Calculated properties

* Ta(NH)Cl2 adsorbed on N-terminated ε-TaN(10-11): RPBE//rev-vdW-DF2 (remark: the same calculation in rev-vdW-DF2 missed its lab check; some starts fell apart, so it may be short-lived) formation energy (reference phases: Ta(s), HCl(g), NH₃(g), H₂(g)) -4.47 eV
* a free-standing (-111) film of 5 cation layers cut from monoclinic (P21/c) HfO2, with 3 NH3 taken up on each face per 44 Å² cell: LDA on r²SCAN+rVV10 geometries (remark: not checked against measurements) E_surf (mean of both faces, relative to the crystal and free NH3 at 0 K) 0.0 J m⁻², total energy referenced to the bulk monoclinic (P21/c) crystal and isolated NH₃ molecules at T = 0 K -5.2 meV per cation, adsorption energy per NH₃ relative to the bare film (negative if favorable) -1.283 eV
* gas-phase ion-pair formation e⁻ + Al(OiPr)2 → Al(OiPr)⁺ + OiPr⁻ + e⁻: r²SCAN-D4//ωB97X-D3(BJ) (remark: not checked against measurements) thermochemical threshold at 0 K 9.53 eV
* SiH₃SiH₂SiH₂* → SiH₂SiH₂* + SiH₃* on Si-terminated tetragonal MoSi₂(112): r²SCAN+rVV10//rev-vdW-DF2 (remark: not checked against measurements) reaction energy E_rxn, non-interacting separate adsorbates -0.91 eV
* complex of InHF₂ with AlH₂F formed when InF₃ and AlH₃ exchange ligands in the gas phase, S = 0: ωB97X-D3(BJ) ΔS with respect to the free reactants at 298 K and 1 bar -136.0 J/(mol K), length of the extra indium-aluminum bond connecting the two reaction partners 2.88 angstrom, MBO(In–Al) for the additional bond between reactants 1 and 2 0.18, length of the extra indium-hydrogen bond connecting the two reaction partners 1.84 angstrom, MBO(In–H) for the additional bond between reactants 1 and 2 0.51, length of the extra fluorine-aluminum bond connecting the two reaction partners 1.75 angstrom
* amorphous InGaZnO₄ (a-InGaZnO₄), O atom (bonded to 1 In, 1 Ga and 1 Zn; 2.93 Å from the defect) at an O vacancy holding one H (charge +1; as H on metal; the missing O was bonded to 1 In, 1 Ga and 1 Zn; nearest metals Zn at 1.9 Å, Ga at 2.0 Å, In at 2.2 Å, Ga at 2.6 Å and Ga at 2.9 Å): LAK on r²SCAN geometries (remark: such values missed their lab check; a learned potential made the glass; the sign means little, as η is near 1) ¹⁷O C_Q 4.81 MHz
* reaction Ti(CH3CH(CH3)O)* → Ti* + CH3CH(CH3)O* on Si-terminated C54-TiSi2(111): harmonic transition-state theory on r²SCAN+rVV10//rev-vdW-DF2 (remark: the same calculation in rev-vdW-DF2 missed its lab check on barriers; no saddle was found on the path) log10 k_fwd (s⁻¹) at 200 °C 0.0, log10 k_fwd (s⁻¹) at 300 °C 2.3, log10 k_fwd (s⁻¹) at 400 °C 3.9, base-10 logarithm of the per-site reverse rate constant in s⁻¹ at 300 °C and unit coverages 10.2
* gaseous Rh(C2Me2)(CO), name: (2-butyne)(carbonyl)rhodium: ωB97M-V//ωB97X-D3(BJ) (remark: not checked against measurements) AEA 1.43 eV